DFT results

At the rev-vdW-DF2 level, the reaction MoCp2* → Mo(cyclo[CCHCHCHCH])(Cp)* + H* on Mo(111) (remark: this method missed its lab check) shows a transition-state energy relative to the adsorbed reactant of 0.70 eV.
According to ωB97X-D3(BJ), gaseous ZrF(OH) (name: fluoro(hydroxo)zirconium) (remark: a ground state's spin is unsure) has a Zr–F distance of 1.936 Å, a Zr–O distance of 1.932 Å and a F–Zr–O angle of 141 degrees.
According to r2SCAN-D4//ωB97X-D3(BJ), the gas-phase dissociative ionization e⁻ + YMeCl2 → YCl2⁺ + CH3 + 2 e⁻ (remark: not checked against measurements) has a 0 K thermochemical threshold energy of 9.24 eV.
At the transition-state theory on r2SCAN+rVV10 level, H2 adsorbed on amorphous SiO2 with 4.1 OH per nm², carrying the product of O-H* + RuCp2 → O-Ru(C5H5)* + CpH (1.45 nm² supercell, gas pressure 10 Pa) (remark: not checked against measurements; one patch of a glass that a learned potential made; the precursor's own reaction is doubtful; the slab has a lower form) shows a base-10 logarithm of the equilibrium fractional coverage of the intact adsorbate at 250 °C, without reactions of -7.2.
According to HSE06-D3(BJ)//r2SCAN+rVV10, dichlorobis(cyclopentadienyl)hafnium adsorbed on Cu2O(100) with 5.6 bridging OH per nm² (a model of copper's native oxide) (1.43 nm² cell) (remark: not checked against measurements) has a molecular adsorption energy (negative if bound) of -1.45 eV.
At the r2SCAN-D4/SMD//B3LYP-D4 level, the aqueous cleavage of the Si-O bond of Si(OSiH3)2(OCH3)-OSiH3 (a cluster model of SiO2) by water (helped by H3PO4) (3 further explicit waters, etchant at 1 mol/L, an alternative to the lowest path found, associative path) (remark: this method missed its lab check) shows an effective activation Gibbs energy at 25 °C (maximum rise above the lowest preceding minimum, reactants included) of 111.8 kJ/mol.
At the PBEsol on HSE06 geometries level, O-site Se (Se_O) in InGaZnO4 (indium gallium zinc oxide) (space group P2/m) (Ga and Zn ordered in rows, charge +1, spin 1/2, on the O site with 2 Ga and 2 Zn at a mean 2.03 Å, about Cs symmetry, nucleus: Ga with 3 O at 1.81 to 1.88 Å and 1 Se at 2.33 Å, 2.33 Å from the atom with the most spin, mean of 2 alike) (remark: this charge is never the stable one; the isotropic part lacks core polarization) shows an isotropic hyperfine parameter a(⁶⁹Ga) of -32.0 MHz and an anisotropic part (A∥ − a_iso)/2 of the ⁶⁹Ga hyperfine interaction of -0.74 MHz.
According to a collision-limit estimate on ωB97M-V//PBE0-D3(BJ), the gas-phase reaction SnCl3(SH) → SnCl3 + SH (remark: not checked against measurements) has a log10 of an upper bound on the high-pressure rate constant in s⁻¹ at 200 °C of -13.6, a log10 of an upper bound on the high-pressure rate constant in s⁻¹ at 300 °C of -8.2 and a log10 of an upper bound on the high-pressure rate constant in s⁻¹ at 400 °C of -4.4.